Simulation summary

PBEsol predicts that the band of the Si-O stretch of O bonded to Hf and Si (mixed with the Hf-O stretch of O bonded to Hf and Si; one mode per cell) at the reacting site before the step O-HfCl3* + MeOH → O-HfCl2(OMe)* + HCl (earlier: HfCl4 binds at O-H and loses Cl as HCl) on Q³ α-cristobalite SiO2(101) surface (4.9 SiOH nm⁻²) (computational cell 1.6 nm² in area) (remark: not checked against measurements) has an IR intensity per cell with the field normal to the surface of 330 km/mol.
PBEsol gives the band of the symmetric C-H stretch of CH3 bonded to N (2 modes per cell) at the reacting site after the step Si-H* + Mo(NtBu)2(NMe2)2 → Si-Mo(NtBu)2(NMe2)* + HNMe2 on H-terminated Si(100)-(2×1) (one H per dimer atom) (computational cell 1.2 nm² in area) (remark: not checked against measurements; the product may have lower forms) an IR intensity per cell with the field normal to the surface of 25 km/mol.